Calculated properties

[r²SCAN+U] AlCrSbO6 [P42nm]: magnetic moment per atom = 0.00 Bohr magnetons per atom
[r²SCAN] CuF3 [R-3c]: magnetic moment per atom = 0.00 Bohr magnetons per atom
[r²SCAN+U] Na2BaMn(PO4)2 [P-3m1]: magnetic moment per atom = 0.00 Bohr magnetons per atom
[r²SCAN+U] CaMn4Si5O15 [P-1]: magnetic moment per atom = 0.00 Bohr magnetons per atom
[r²SCAN+U] Al2MoF9 [P-3m1]: magnetic moment per atom = 0.00 Bohr magnetons per atom
[r²SCAN+U] Tl2Co(H2P2O7)2·2H2O [P-1]: magnetic moment per atom = 0.10 Bohr magnetons per atom
[r²SCAN] SrIr2O6 [P-31m]: magnetic moment per atom = 0.00 Bohr magnetons per atom
[r²SCAN] PdRhF6 [R-3]: magnetic moment per atom = 0.00 Bohr magnetons per atom
[r²SCAN] CaCuF4 [I4/mcm]: magnetic moment per atom = 0.00 Bohr magnetons per atom
[r²SCAN] SrZnOsO5 [P-1]: magnetic moment per atom = 0.04 Bohr magnetons per atom
[r²SCAN+U] Li3UO4 [I4/mmm]: magnetic moment per atom = 0.00 Bohr magnetons per atom
[r²SCAN+U+rVV10] CsVCl3 [P63/mmc]: magnetic moment per atom = 0.00 Bohr magnetons per atom